{"compound": "Na2C2O4", "space_group": "P21/c", "method": "hybrid DFT (HSE06)", "theoretical bandgap energy [eV]": 5.2}
{"compound": "Hg₂Mn₄P₆Sr₃", "space_group": "C2/m", "method": "hybrid DFT (HSE06)", "theoretical bandgap energy [eV]": 1.0}
{"compound": "BaPtCl6", "space_group": "R-3", "method": "DFT (r2SCAN)", "magnetic moment [Bohr magnetons per atom]": 0.0}
{"compound": "ThIrSb", "space_group": "F-43m", "method": "hybrid DFT (HSE06)", "theoretical bandgap energy [eV]": 1.1}
{"compound": "Ni₂Si₂Y", "space_group": "I4/mmm", "method": "phonons alone in r2SCAN, at 300 K", "electronic mean free path ℓ at T = 300 K calculated with r²SCAN [nm]": 7.3}
{"compound": "Br₁₀PdY₆", "space_group": "P1̄", "method": "r2SCAN+rVV10", "formation energy [eV per atom]": -1.8}
{"compound": "Ag₄CuDyMg₄", "space_group": "P4mm", "method": "DFT (r2SCAN)", "remark": "4f moments left out", "magnetic moment [Bohr magnetons per atom]": 0.0}
{"compound": "silver lanthanum double molybdate (LaAgMo₂O₈)", "space_group": "I4̄", "method": "DFT (r2SCAN)", "V/N [Å^3/atom]": 14}
{"compound": "Hg₂MgY", "space_group": "Fm3̄m", "method": "DFT (PBEsol)", "phonon-limited resistivity along the most conductive direction at 300 K [μΩ cm]": 10.54, "resistivity anisotropy ρ_max/ρ_min": 1.00, "Ziman resistivity ρe-ph at T = 77 K [μΩ cm]": 2.19, "temperature coefficient of the phonon-limited resistivity at 300 K [% per K]": 0.35, "electron mean free time in the Drude model at 300 K [fs]": 14.0, "plasma frequency (PBEsol) [eV]": 5.76}
{"compound": "PtSnS", "space_group": "R3", "method": "DFT (r2SCAN)", "theoretical Kane energy at the minimum direct band gap [eV]": 0.32, "theoretical energy of the absorption threshold above the fundamental gap [eV]": 0.32}
{"compound": "SbTeTh", "space_group": "P4/nmm", "method": "r2SCAN+D4", "width of the hyperbolic energy window [eV]": 0.82, "chroma C*": 8, "L*": 66, "a*": -1, "yellowness (b*)": -8, "smallest principal value of ħω_p [eV]": 1.00}
{"compound": "Rh₄Tc", "space_group": "R3̄m", "method": "DFT (r2SCAN)", "density [g/cm3]": 12.26, "E_compound − E_competing phases [meV atom⁻¹]": 74, "E_coh [eV per atom]": 5.65, "DOS at EF [per eV per atom]": 1.11}